First-principles data

1. In4BAs3Sb2 (Cm): MACE-MPA-0 (machine-learned potential) Voigt–Reuss–Hill shear modulus 19.95 GPa, Hill Young's modulus EH 52.94 GPa, ν (Hill average) 0.327, empirically predicted hardness HV 3.012 GPa, isotropic aggregate VP 3.765 km/s, transverse acoustic velocity vT in polycrystalline form 1.909 km/s
2. CdZn3S4 (I-42m): Stillinger-Weber (force field) Voigt–Reuss–Hill shear modulus 30.04 GPa, Hill Young's modulus EH 80.04 GPa, elastic constant C11 117.1 GPa, elastic constant C12 69.77 GPa, elastic constant C13 59.30 GPa, elastic constant C33 106.9 GPa
3. CaBPO5 (P3221): MACE-MPA-0 (machine-learned potential) Voigt–Reuss–Hill shear modulus 54.55 GPa, Hill Young's modulus EH 138.4 GPa, elastic constant C11 181.9 GPa, elastic constant C12 70.28 GPa, elastic constant C13 49.20 GPa, elastic constant C33 194.8 GPa
4. LiAgAl2Se4 (I-42m): PBEsol Voigt–Reuss–Hill shear modulus 17.72 GPa, Hill Young's modulus EH 47.59 GPa, elastic constant C11 65.92 GPa, elastic constant C12 48.95 GPa, elastic constant C13 39.41 GPa